Computed values

Crystal & Case & Theory & Remark & Result \\
\hline
melt-quenched amorphous InGaZnO4 (quench rate 270 K/ps) & In atom (neighbours O at 1.98, 2.06, 2.10 and 2.12 Å; nearest metal Ga at 2.95 Å; 2.35 Å from the defect) at an O vacancy (charge +2; the missing O was bonded to 1 In, 1 Ga and 1 Zn; nearest metals Zn at 2.0 Å, In at 2.3 Å, Ga at 2.5 Å, Zn at 3.1 Å and In at 3.3 Å) & r2SCAN ΔSCF & not checked against measurements; a learned potential made the glass; without the cell's charged background, about 0.2 eV higher per unit of positive charge & core-level In 3d binding-energy shift (relative to its element's mean in the defect-free film) 0.68 eV \\
amorphous SiO2 with 4.1 OH per nm² & reaction OH* + CF3C2H4SH → C3H4F3S* + H2O, 1.45 nm² cell & ωB97M-V//r2SCAN+rVV10 with a CCSD(T) cluster correction & not checked against measurements; one patch of a glass that a learned potential made; the slab has a lower form & reaction energy (from the separated reactants to the adsorbed products) 0.18 eV; reaction energy (from the separated reactants to the separated products) 0.34 eV; desorption energy of the gaseous product 0.16 eV \\
adsorbate-free Ru (0001) facet & N atom (in C6H18N3Si; bonded to 2 C and Si, and to Ru of the surface; one of 2 alike) of reacted SiH(NMe2)3 (split into C6H18N3Si (on Ru) and H (on Ru)), surface coverage 0.99 nm⁻² & r2SCAN+rVV10 & other products may be lower & bond length N-C 1.47 Å; bond length N-Si 1.84 Å; bond length N-Ru (to the surface) 2.22 Å; height above the adsorbate-free surface's top heavy atom 2.3 Å \\
m-HfO2(-111), clean before modification, with 1.5 O nm⁻² converted to 2 Br each & 1.31 nm² supercell & r2SCAN+rVV10 & from a provisional projection & mean ICOHP of the intact back bonds to O before the modification (surface Hf bonded to 1 Br of the added atoms) -4.36 eV; mean ICOHP of the intact back bonds to O after the modification (surface Hf bonded to 1 Br of the added atoms) -4.42 eV \\
reaction between adsorbed Al(CH3CH(CH2)CH3)3 and adsorbed CuI that yields adsorbed Al(CH3CH(CH2)CH3)3I and an adsorbed Cu atom on the Al-terminated (001) surface of θ-CuAl2 & - & harmonic transition-state theory on optB88-vdW//rev-vdW-DF2 & the same calculation in rev-vdW-DF2 missed its lab check on barriers; only an estimate, as no saddle converged; further bonds break past the saddle & log10 of the forward rate constant in s⁻¹ (200 °C, per site at unit coverages) -4.6; log10 of the forward rate constant in s⁻¹ (300 °C, per site at unit coverages) -1.8; log10 of the forward rate constant in s⁻¹ (400 °C, per site at unit coverages) 0.2 \\
Br-terminated Si(100)-(2×1), one Br per dimer atom & etch step (*Si)2SiBr2 + Br(g) → (*Si)SiBr3 + *Si• (Br• breaking the Si-Si back bond; once the site has reacted with 1 Br2), 1.18 nm² supercell & HSE06-D3(BJ)//r2SCAN+rVV10 & not checked against measurements; includes the strain of a crowded layer; its electronic state is in doubt; one ligand starts as a bridge to another atom; other bonds change too; without the halogen atom's spin-orbit coupling & adsorption energy before reaction (negative if bound) -0.39 eV \\